DFT results

Al4SbPAs2 [Pm], +1.5% uniaxial strain along [001], other dimensions held by PBEsol (remark: without LO-TO splitting) => top zone-centre optical mode 392 cm⁻¹
Ni-Cu compound NiCu9 [P-6m2, #187] by PBEsol => cell volume per atom 11 A^3/atom
LiAsO2 [R-3m, #166], on the lattice of LiSbO2 by PBE => mean nearest-neighbour (NN) spacing 2.317 Å, mean As-site bond distance (CN = 6) 2.279 Å
zinc telluride ZnTe, +1% biaxial strain in the (111) plane by PBE => total energy per atom referenced to zero strain 1.526 meV atom⁻¹, average in-plane stress (tensile positive) 0.898 GPa
SnGe4SeTe4 [Cm], -2% biaxial strain in the (010) plane by r2SCAN => total energy per atom referenced to zero strain 5.571 meV atom⁻¹, average in-plane stress (tensile positive) -1.570 GPa
ordered AlAs0.25P0.75 [P-43m, #215] by PBE => lowest zone-center optical phonon frequency (negative if imaginary) 120.5 cm⁻¹, ⟨ε_∞⟩ 8.456
PbCdSeTe [P3m1, #156] by PBE => orientationally averaged effective hole mass (harmonic average) 0.550 m0
mercury oxide Hg2O [Pn-3m, #224] by r2SCAN => cell volume per atom 23 A^3/atom